Simulation summary

Calculations on Gd2I5 (P21/m) with r2SCAN+rVV10 yield a mean Bader basin volume (Gd) of 20.1 Å³ and a mean Bader basin volume (I) of 43.8 Å³. With r2SCAN+rVV10, we obtain for AuAsTe (P-1) a mean Bader basin volume (Au) of 22.5 Å³, a mean Bader basin volume (As) of 22.8 Å³ and a mean Bader basin volume (Te) of 31.2 Å³. Calculations on Ruddlesden-Popper Sr3Fe2O6 (I4/mmm) with r2SCAN+U yield a mean Bader basin volume (Sr) of 16.2 Å³, a mean Bader basin volume (Fe) of 8.9 Å³ and a mean Bader basin volume (O) of 14.3 Å³. With r2SCAN, we obtain for CeIr2Si2 (I4/mmm) a mean Bader basin volume (Ce) of 18.7 Å³, a mean Bader basin volume (Ir) of 20.9 Å³ and a mean Bader basin volume (Si) of 12.2 Å³. Calculations on DyRuAsO (P4/nmm) with r2SCAN yield a mean Bader basin volume (Dy) of 14.5 Å³, a mean Bader basin volume (Ru) of 17.6 Å³, a mean Bader basin volume (As) of 20.3 Å³ and a mean Bader basin volume (O) of 12.5 Å³. Calculations on MgAg2Ga3 (Cmmm) with r2SCAN yield a mean Bader basin volume (Mg) of 6.3 Å³, a mean Bader basin volume (Ag) of 21.1 Å³ and a mean Bader basin volume (Ga) of 19.2 Å³. Calculations on FrHgF5 (Imma) with r2SCAN yield a mean Bader basin volume (Fr) of 39.9 Å³, a mean Bader basin volume (Hg) of 14.3 Å³ and a mean Bader basin volume (F) of 16.9 Å³. With r2SCAN+U, we obtain for MnVF5 (Immm) a mean Bader basin volume (Mn) of 11.1 Å³, a mean Bader basin volume (V) of 7.6 Å³ and a mean Bader basin volume (F) of 15.4 Å³. Calculations on AmTaO2N (Ama2) with r2SCAN yield a mean Bader basin volume (Am) of 18.6 Å³, a mean Bader basin volume (Ta) of 9.4 Å³, a mean Bader basin volume (O) of 11.8 Å³ and a mean Bader basin volume (N) of 12.8 Å³. Calculations on C9H19B10N (P-1) with r2SCAN+rVV10 yield a mean Bader basin volume (C) of 10.2 Å³, a mean Bader basin volume (H) of 8.6 Å³, a mean Bader basin volume (B) of 5.9 Å³ and a mean Bader basin volume (N) of 16.4 Å³. With r2SCAN+rVV10, we obtain for nevskite (BiSe) (P-3m1) a mean Bader basin volume (Bi) of 28.1 Å³ and a mean Bader basin volume (Se) of 32.0 Å³. Calculations on Zr5PdSb3 (P63/mcm) with r2SCAN yield a mean Bader basin volume (Zr) of 16.2 Å³, a mean Bader basin volume (Pd) of 21.6 Å³ and a mean Bader basin volume (Sb) of 29.3 Å³.